ScTaN (P4/nmm) by HSEsol => formation energy from the elements -1.42 eV atom⁻¹